Crystal, Symmetry, System, Functional, Calculated band gap [eV]
Rb2NaInI4, P2/m, -, vdW-DF3-opt2, 2.67
HfTiGaC, P-3m1, -, DFT-HSE06, 0.00
delafossite copper indium oxide, -, "ε_[0001] = +0.5%, uniaxial", LDA+U, 0.44
Au4H4SeS3, Cm, -, ωB97X, 6.62